Calculated properties

We ran r2SCAN+rVV10 on Nd₃S₂Cl₅ (space group P2₁/c) and found that its average Bader charge of Nd is 2.08 e, its average Bader charge of S is -1.24 e and its average Bader charge of Cl is -0.75 e.

We ran DFT (r2SCAN) on Pd₅SrTe₂ (space group Immm) and found that its average Bader charge of Sr is 1.46 e, its average Bader charge of Pd is -0.28 e and its average Bader charge of Te is -0.03 e.

We ran DFT (r2SCAN) on LaY3Al2 (space group Pmc21) and found that its average Bader charge of La is 0.69 e, its average Bader charge of Y is 1.20 e and its average Bader charge of Al is -2.15 e.

We ran DFT (r2SCAN) on Ag₂La₄N (space group P2₁/m) and found that its average Bader charge of La is 1.27 e, its average Bader charge of Ag is -1.68 e and its average Bader charge of N is -1.74 e.

We ran DFT (r2SCAN) on Cr₂CoSe₄ (space group C2/m) and found that its average Bader charge of Co is 0.85 e, its average Bader charge of Cr is 1.24 e and its average Bader charge of Se is -0.83 e.

We ran DFT (r2SCAN) on La2HfO5 (space group Cmcm) and found that its average Bader charge of La is 2.12 e, its average Bader charge of Hf is 2.70 e and its average Bader charge of O is -1.39 e.

We ran DFT (r2SCAN) on ZnNi₄Sr₅ (space group C2/m) and found that its average Bader charge of Sr is 0.94 e, its average Bader charge of Ni is -1.12 e and its average Bader charge of Zn is -0.20 e.

We ran DFT (r2SCAN) on Zr3RhPt2Al3 (space group P-62m) and found that its average Bader charge of Zr is 1.71 e, its average Bader charge of Rh is -3.50 e, its average Bader charge of Pt is -3.01 e and its average Bader charge of Al is 1.46 e.

When Cs3Mn2H9 (space group P63/mmc) is calculated with DFT (r2SCAN), the average Bader charge of Cs is 0.81 e, the average Bader charge of Mn is 1.14 e and the average Bader charge of H is -0.52 e.

We ran DFT (r2SCAN) on In₇PdBa₂ (space group P-4m2) and found that its average Bader charge of Ba is 1.27 e, its average Bader charge of Pd is -0.79 e and its average Bader charge of In is -0.25 e.

We ran DFT (r2SCAN) on Ni2RuRh2 (space group P-3m1) and found that its average Bader charge of Ni is 0.07 e, its average Bader charge of Ru is 0.14 e and its average Bader charge of Rh is -0.13 e.

We ran r2SCAN+rVV10 on Ag₂KRb₃P₂ (space group Pm) and found that its average Bader charge of Rb is 0.72 e, its average Bader charge of K is 0.76 e, its average Bader charge of Ag is -0.21 e and its average Bader charge of P is -1.25 e.